Simulation summary

Task: estimate the GGA-PBEsol result for Ca2ZnAs2 (calcium zinc arsenide) (Cmc21).
Answer: K_0 51 GPa

Task: estimate the PET-OMAD-S (machine-learned potential) result for Ba2CaSe3 (P-3m1).
Answer: K_0 42 GPa

Task: estimate the SevenNet-l3i5 (machine-learned potential) result for the Sr-Au-Al compound SrAu2Al3 (P6/mmm).
Answer: K_0 71 GPa

Q: What does SevenNet-l3i5+D3(BJ) (machine-learned potential) give for BaCaPF (P4/nmm)?
A: The K_0 is 36 GPa.

Task: estimate the PET-OMat-S (machine-learned potential) result for Na2AgTlBr5Cl (P1).
Answer: K_0 19 GPa

Q: What does PET-OMAD-S (machine-learned potential) give for the V-Pd-Ag compound VPd2Ag (P4/mmm)?
A: The K_0 is 169 GPa.

Task: estimate the GGA-PBEsol result for Sc3HfN4 (scandium hafnium nitride) (Cmmm).
Answer: K_0 231 GPa

Q: What does GGA-PBEsol give for the La-Mg-Ga compound La4Mg3Ga (R-3m)?
A: The K_0 is 41 GPa.

Q: What does PET-OMat-S (machine-learned potential) give for Ba3SrZn2Bi2Sb2 (Pm)?
A: The K_0 is 29 GPa.

Task: estimate the PET-OMat-S (machine-learned potential) result for GaAl3N3Sb (Amm2).
Answer: K_0 101 GPa

Q: What does PET-MAD-S 1.6 (machine-learned potential) give for Ra2ZnSeO6 (Fm-3m) (remark: doubtful: the cell is unstable against strain in DFT)?
A: The K_0 is 137 GPa.

Q: What does PET-MAD-S 1.6 (machine-learned potential) give for CaB2SiO6 (R-3)?
A: The K_0 is 148 GPa.

Q: What does GGA-PBEsol give for Co4P4SeS3 (R3)?
A: The K_0 is 172 GPa.

Task: estimate the GGA-PBEsol result for CaMgHf2O6 (calcium magnesium hafnium oxide) (Imm2).
Answer: K_0 177 GPa

Task: estimate the r2SCAN meta-GGA result for gadolinium pyrosilicate (Gd2Si2O7) (C2/m).
Answer: K_0 141 GPa

Task: estimate the rVV10 result for NbCu3 (Pm-3m).
Answer: K_0 144 GPa

Q: What does GGA-PBEsol give for Sr2Al2Si2P5N (P1)?
A: The K_0 is 78 GPa.

Q: What does GGA-PBEsol give for the Hf-Ru-Al compound Hf4RuAl (I422)?
A: The K_0 is 135 GPa.

Task: estimate the rVV10 result for Mo4TeSSe6 (Cm).
Answer: K_0 49 GPa

Q: What does GGA-PBEsol give for the Cu-Au-Ag compound CuAuAg4 (C2/m)?
A: The K_0 is 134 GPa.

Q: What does r2SCAN meta-GGA give for the La-Gd-In compound LaGd2In (P4/mmm) (remark: not the ground state)?
A: The K_0 is 35 GPa.

Q: What does r2SCAN meta-GGA give for the Ca-Mg-La compound Ca5MgLa4 (P2/m)?
A: The K_0 is 21 GPa.

Task: estimate the GGA-PBEsol result for the Ti-Ag compound TiAg3 (P63/mmc).
Answer: K_0 121 GPa

Task: estimate the MACE-MPA-0 (machine-learned potential) result for MgMn2O3 (magnesium manganese oxide) (Immm) (remark: not the ground state).
Answer: K_0 155 GPa

Q: What does PET-OMat-S (machine-learned potential) give for LaHgSi (lanthanum mercury silicide) (P63/mmc)?
A: The K_0 is 72 GPa.

Task: estimate the HSE06 hybrid DFT result for BaCoSiO6 (P312) (remark: not the ground state).
Answer: K_0 116 GPa

Q: What does GGA-PBEsol give for Ba3SrAu2O4Cl2 (Cm)?
A: The K_0 is 48 GPa.

Task: estimate the PET-OMat-S (machine-learned potential) result for K2Al2P2S (C2/m).
Answer: K_0 32 GPa

Task: estimate the rVV10 result for Si2Te3 (P-31m).
Answer: K_0 32 GPa

Q: What does GGA-PBEsol give for V3Zn (P4/mmm)?
A: The K_0 is 172 GPa.

Task: estimate the GGA-PBEsol result for the Ti-Ru-Cu compound Ti3Ru2Cu (P4/mmm).
Answer: K_0 196 GPa

Q: What does GAM give for the Mg-Zn-Al compound MgZnAl (F-43m)?
A: The K_0 is 56 GPa.